DFT results

monoclinic MoTiZr2Se8 (C2/m, no. 12), freestanding sheet, 2 layers; r²SCAN; work function Φ 5.41 eV
CoPtSe4, Ga substituting for Co in a sheet, 1 in 6; GGA-PBEsol; work function Φ 5.51 eV